DFT results

HfNbO4 (hafnium niobium oxide) (P21, No. 4) / PET-OMat-S (machine-learned potential) / Voigt–Reuss–Hill shear modulus: 87.03 GPa / VRH Young's modulus: 228.5 GPa / Poisson's ratio (Voigt–Reuss–Hill average): 0.313 / polycrystalline longitudinal elastic wave velocity vl: 6.299 km/s / polycrystalline shear wave velocity: 3.286 km/s / elastic Debye temperature θD: 484.7 K
ScYAl2O6 (scandium yttrium aluminum oxide) (I-42m, No. 121), under an applied pressure of 5 GPa / DFT (LDA) / mean atomic volume: 9.2 A^3/atom
wolframite-type GaTaO4 (P2/c) / DFT-PBEsol / static relative permittivity: 22.1
hexagonal GdH3O3, biaxially strained by +0.5% in the (0001) plane / DFT-PBE / computed bandgap: 3.28 eV